First-principles data

At the r2SCAN level, tetragonal FeRu₂O₆ (space group P4₂/mnm) shows a magnetic moment of 0.0 μ_B/atom.
According to r2SCAN+rVV10, Na2TiO3 (space group Imm2) has a magnetic moment of 0.0 μ_B/atom.
At the r2SCAN level, tetragonal FeCo₂Ir₂ (space group I4/mmm) shows a density of 14.52 g/cm3, a decomposition energy (negative if stable) of 65 meV per atom, a cohesive energy of 5.70 eV per atom and a DOS at the Fermi level of 0.40 per eV per atom.
According to r2SCAN+U, trigonal CoAl₂F₉ (space group P3̄m1) (remark: the magnetic order is undecided) has a magnetic moment of 0.0 μ_B/atom.
At the r2SCAN level, half-Heusler HfRhSb shows a density of 10.89 g/cm3, a decomposition energy (negative if stable) of -299 meV per atom and a cohesive energy of 5.84 eV per atom.
According to r2SCAN+rVV10, tetragonal Mn₂Cu₅GeAs₂ (space group I4/mmm) has an enthalpy of formation of -0.1 eV per atom.
At the r2SCAN level, orthorhombic Li₄HgAs₂ (space group Pmma) shows a density of 5.16 g/cm3, a decomposition energy (negative if stable) of 28 meV per atom, a cohesive energy of 2.39 eV per atom and a DOS at the Fermi level of 0.03 per eV per atom.
At the r2SCAN level, cubic Ba₂TiWO₆ (space group Fm3̄m) shows a magnetic moment of 0.0 μ_B/atom.
According to r2SCAN+D4, monoclinic PtIBr (space group Pc) has a magnetic moment of 0.0 μ_B/atom.
According to r2SCAN+U, monoclinic AgMoO₂F₄ (space group C2/m) has a highest magnetic moment on any atom of 0.57 μB and a net magnetization of 0.00 T.
According to HSE06, triclinic Sr₄Ag₂C₆Se₅ (space group P1̄) has a calculated band-gap energy of 0.0 eV.
According to r2SCAN, Na2ZnF4 (space group Fd-3m) has a cell volume per atom of 13 A^3/atom.
According to HSE06+D3, orthorhombic POBr₃ (space group Pnma) has a calculated lowest direct bandgap of 4.70 eV and a density of 3.33 g/cm3. Measurements on POBr3 (phase not stated) find a density of 3.428 g/cm³ (90 K).
At the r2SCAN+rVV10 level, Sn3BrCl5 (space group Amm2) shows a cell volume per atom of 26 A^3/atom.
According to r2SCAN, tetragonal TlPbLaSe₆ (space group I422) has an enthalpy of formation of -0.9 eV per atom.
At the PBEsol level, orthorhombic Ag₂RaGeS₄ (space group I222) shows a density of 5.61 g/cm3.